crystal, space group, theory, direct absorption edge (α = 10 μm⁻¹) [eV], "linear absorption coefficient (direct transitions, 589 nm) [per μm]", photovoltaic efficiency limit of a 0.5 μm film from direct optical transitions [%]
Mg2Hg2SF6, Fd-3m, r²SCAN shifted to the HSE06 gap, 5.66, 0.00, 0.0
TiSiO4, F-43m, r²SCAN shifted to the HSE06 gap, 6.11, 0.00, 0.0
NaBaTiNbO6, F-43m, r²SCAN shifted to the HSE06 gap, 3.80, 0.00, 1.7
KBa4Sb3O12, Im-3m, r²SCAN shifted to the HSE06 gap, 5.20, 0.00, 0.0
Cs2KIrCl6, Fm-3m, r²SCAN+rVV10 shifted to the HSE06 gap, 5.83, 0.00, 0.1
KTl2AlF6, Fm-3m, r²SCAN shifted to the HSE06 gap, 6.03, 0.00, 0.0
BaCaZrSnO6, F-43m, r²SCAN shifted to the HSE06 gap, 6.35, 0.00, 0.0
GaF3, Pm-3m, r²SCAN shifted to the HSE06 gap, 8.39, 0.00, 0.0